ZrTiGe₂Sb₂ (space group P4mm)
functional: DFT (r2SCAN)
reflectivity at 450 nm: 53 %
reflectivity at 550 nm: 53 %
reflectivity at 633 nm: 51 %
reflectivity at 650 nm: 49 %

Mg₂PtGa₆ (space group C2/m)
functional: DFT (r2SCAN)
reflectivity at 450 nm: 66 %
reflectivity at 550 nm: 71 %
reflectivity at 633 nm: 70 %
reflectivity at 650 nm: 70 %

CeNi₂Al₅ (space group Immm)
functional: DFT (r2SCAN)
reflectivity at 450 nm: 53 %
reflectivity at 550 nm: 54 %
reflectivity at 633 nm: 54 %
reflectivity at 650 nm: 54 %

Mg₄PdAg₂ (space group R3̄m)
functional: DFT (r2SCAN)
reflectivity at 450 nm: 62 %
reflectivity at 550 nm: 75 %
reflectivity at 633 nm: 83 %
reflectivity at 650 nm: 83 %

PtAg₆ (space group R3̄m)
functional: DFT (r2SCAN)
reflectivity at 450 nm: 62 %
reflectivity at 550 nm: 66 %
reflectivity at 633 nm: 72 %
reflectivity at 650 nm: 74 %

La8PdZn2 (space group C2/m)
functional: DFT (r2SCAN)
reflectivity at 450 nm: 63 %
reflectivity at 550 nm: 68 %
reflectivity at 633 nm: 68 %
reflectivity at 650 nm: 68 %

PdPt₃In (space group Pnma)
functional: DFT (r2SCAN)
reflectivity at 450 nm: 61 %
reflectivity at 550 nm: 62 %
reflectivity at 633 nm: 62 %
reflectivity at 650 nm: 63 %

B2 YbMg
functional: DFT (r2SCAN)
reflectivity at 450 nm: 55 %
reflectivity at 550 nm: 59 %
reflectivity at 633 nm: 63 %
reflectivity at 650 nm: 64 %

TaAlGe (space group F222)
functional: DFT (r2SCAN)
reflectivity at 450 nm: 44 %
reflectivity at 550 nm: 49 %
reflectivity at 633 nm: 51 %
reflectivity at 650 nm: 51 %

Ca₂Cu₁₅Ga₂ (space group R3̄m)
functional: DFT (r2SCAN)
reflectivity at 450 nm: 63 %
reflectivity at 550 nm: 68 %
reflectivity at 633 nm: 72 %
reflectivity at 650 nm: 74 %

Cu2Au3Zn4 (space group C2/m)
functional: DFT (r2SCAN)
reflectivity at 450 nm: 62 %
reflectivity at 550 nm: 67 %
reflectivity at 633 nm: 72 %
reflectivity at 650 nm: 74 %

Y₃Ga₄Ge₂ (space group C2/m)
functional: DFT (r2SCAN)
reflectivity at 450 nm: 48 %
reflectivity at 550 nm: 53 %
reflectivity at 633 nm: 53 %
reflectivity at 650 nm: 53 %

La2NiSn (space group Pnma)
functional: DFT (r2SCAN)
reflectivity at 450 nm: 46 %
reflectivity at 550 nm: 49 %
reflectivity at 633 nm: 51 %
reflectivity at 650 nm: 51 %

Ca₂PtGe₂ (space group C2/m)
functional: DFT (r2SCAN)
reflectivity at 450 nm: 43 %
reflectivity at 550 nm: 40 %
reflectivity at 633 nm: 43 %
reflectivity at 650 nm: 42 %

YRuSi₃ (space group I4mm)
functional: DFT (r2SCAN)
reflectivity at 450 nm: 54 %
reflectivity at 550 nm: 54 %
reflectivity at 633 nm: 56 %
reflectivity at 650 nm: 56 %

La₄Ni₂In₃ (space group P2/m)
functional: DFT (r2SCAN)
reflectivity at 450 nm: 52 %
reflectivity at 550 nm: 56 %
reflectivity at 633 nm: 56 %
reflectivity at 650 nm: 56 %